{"compound": "Cd₂SSe (112̄0)", "space_group": "P3m1, trigonal", "system": "film 8.6 angstroms in thickness", "method": "DFT (PBE)", "surface energy γ [J/m^2]": 0.25}
{"compound": "zinc-blende AlN (110)", "system": "film 18.6 angstroms in thickness", "method": "PET-OMat-S (machine-learned potential)", "surface energy γ [J/m^2]": 2.28}
{"compound": "TaW₃ (110)", "space_group": "Fm3̄m, cubic", "system": "film 9.0 angstroms in thickness", "method": "DFT (PBEsol)", "surface energy γ [J/m^2]": 3.42}
{"compound": "HfTi₂N₃ (110)", "space_group": "I4/mmm, tetragonal", "system": "film 8.7 angstroms in thickness", "method": "DFT (PBEsol)", "surface energy γ [J/m^2]": 1.57}
{"compound": "zinc-blende ZnS", "space_group": "F-43m", "system": "(110) surface, 5.8 Å film", "method": "PBEsol+D3", "surface energy γ [J/m^2]": 0.88}
{"compound": "rutile SnO₂ (100)", "system": "film 4.8 angstroms in thickness", "method": "CHGNet 0.3.0 (machine-learned potential)", "surface energy γ [J/m^2]": 0.94}
{"compound": "Nb₂VSi₆ (001)", "space_group": "C222, orthorhombic", "system": "film 13.0 angstroms in thickness", "method": "DFT (PBEsol)", "surface energy γ [J/m^2]": 2.42}
{"compound": "GeSi₃C₃Sn (112̄0)", "space_group": "P3m1, trigonal", "system": "film 5.0 angstroms in thickness", "method": "DFT (PBE)", "remark": "doubtful: it includes the strain energy of another functional's geometry", "surface energy γ [J/m^2]": 1.08}
{"compound": "TiNiCu (110)", "space_group": "I4mm, tetragonal", "system": "film 4.4 angstroms in thickness", "method": "EAM (force field)", "surface energy γ [J/m^2]": 1.62}
{"compound": "Al₃P₂As (112̄0)", "space_group": "P3m1, trigonal", "system": "film 3.9 angstroms in thickness", "method": "SevenNet-l3i5 (machine-learned potential)", "surface energy γ [J/m^2]": 0.68}
{"compound": "CsCl-type LiHg (110)", "system": "film 6.9 angstroms in thickness", "method": "r2SCAN meta-GGA", "surface energy γ [J/m^2]": 0.57}
{"compound": "B2 AuZn (110)", "system": "film 11.2 angstroms in thickness", "method": "DFT (PBEsol)", "remark": "doubtful: it includes the strain energy of another functional's geometry", "surface energy γ [J/m^2]": 1.07}
{"compound": "SnSi₃CGe₃ (010)", "space_group": "Cm, monoclinic", "system": "film 3.8 angstroms in thickness", "method": "PET-OMat-S (machine-learned potential)", "surface energy γ [J/m^2]": 0.68}
{"compound": "B2 ScRu (110)", "space_group": "Pm3̄m, cubic", "system": "film 6.8 angstroms in thickness", "method": "DFT (PBEsol)", "remark": "doubtful: it includes the strain energy of another functional's geometry", "surface energy γ [J/m^2]": 2.26}
{"compound": "W₂Ta (101̄0)", "space_group": "P3̄m1, trigonal", "system": "film 11.8 angstroms in thickness", "method": "WC", "remark": "doubtful: it includes the strain energy of another functional's geometry", "surface energy γ [J/m^2]": 3.72}
{"compound": "CoNiSi₄ (101)", "space_group": "P4/mmm, tetragonal", "system": "film 6.2 angstroms in thickness", "method": "PET-MAD-S 1.6 (machine-learned potential)", "surface energy γ [J/m^2]": 1.50}
{"compound": "Hg₂ZnTe₃ (010)", "space_group": "Imm2, orthorhombic", "system": "film 13.8 angstroms in thickness", "method": "PBE+D3", "surface energy γ [J/m^2]": 0.25}
{"compound": "Pt (111)", "system": "film 16.0 angstroms in thickness", "method": "DFT (PBE)", "surface energy γ [J/m^2]": 1.56, "measured": "Pt (Fm-3m): mean surface energy 2.28 J/m² (solid at melting point)"}
{"compound": "Th₂Al (101)", "space_group": "I4/mcm, tetragonal", "system": "film 11.2 angstroms in thickness", "method": "r2SCAN meta-GGA", "surface energy γ [J/m^2]": 1.30}
{"compound": "RhCo (101̄0)", "space_group": "P6₃/mmc, hexagonal", "system": "film 4.5 angstroms in thickness", "method": "DFT (PBEsol)", "surface energy γ [J/m^2]": 2.31}
{"compound": "TaNbAsP (010)", "space_group": "Imm2, orthorhombic", "system": "film 6.8 angstroms in thickness", "method": "DFT (PBEsol)", "surface energy γ [J/m^2]": 2.70}
{"compound": "monoclinic NaOH", "space_group": "P21/m", "system": "(010) surface, 11.8 Å film", "method": "PBE+D3", "remark": "doubtful: it includes the strain energy of another functional's geometry", "surface energy γ [J/m^2]": 0.68}
{"compound": "LiNbS₃ (112̄0)", "space_group": "R3̄, rhombohedral", "system": "film 9.2 angstroms in thickness", "method": "DFT-LDA", "remark": "doubtful: it includes the strain energy of another functional's geometry", "surface energy γ [J/m^2]": 0.54}
{"compound": "Ta₂O₅ (010)", "space_group": "Cmmm, orthorhombic", "system": "film 6.5 angstroms in thickness", "method": "SevenNet-l3i5 (machine-learned potential)", "surface energy γ [J/m^2]": 0.71}